First-principles data

Crystal & System & Method & Remark & Result \\
\hline
aqueous-phase reaction of Zn(OH)(OGa(OH)$_{2}$(H$_{2}$O))(H$_{2}$O)$_{2}$ with HF to give Ga(OH)$_{3}$(H$_{2}$O) and ZnF(OH)(H$_{2}$O)$_{2}$ & 1 M undissociated species in pure water, implicit solvent only & ωB97M-V/C-PCM//B3LYP-D4 & checked against only a few measurements & reaction free energy at 25 °C 30.3 kJ/mol \\
the aqueous reaction HF + H16Ge10O2 (SMILES [OH][Ge]1([OH])[GeH]2[GeH2][GeH]3[GeH2][GeH]([GeH2]2)[GeH2][GeH]1[GeH2]3) → H17FGe10O2 (SMILES [OH][Ge]([OH])([F])[GeH]1[GeH2][GeH]2[GeH2][GeH2][GeH2][GeH]([GeH2]2)[GeH2]1) & undissociated molecules at 1 mol/L in pure water, no explicit solvent & r²SCAN-D4/SMD//B3LYP-D4 & checked against only a few measurements; the continuum hydrates HF too weakly & reaction free energy at 25 °C -14.6 kJ/mol \\
aqueous-phase reaction between H$_{2}$O and GeF$_{2}$(GeH$_{3}$)$_{2}$ forming GeH$_{4}$ and GeF$_{2}$(OH)(GeH$_{3}$) & 1 M undissociated species in pure water, implicit solvent only & ωB97M-V/SMD//B3LYP-D4 & checked against only a few measurements & reaction free energy at 25 °C -24.4 kJ/mol; reaction electronic energy -4.3 kJ/mol \\
conversion of HF + Si(OH)$_{3}$(OSiF$_{2}$(OH)) to SiF$_{2}$(OH)$_{2}$ + SiF(OH)$_{3}$ in water & 1 M undissociated species in pure water, implicit solvent only & ωB97M-V/C-PCM//B3LYP-D4 & checked against only a few measurements & reaction free energy at 25 °C -33.4 kJ/mol \\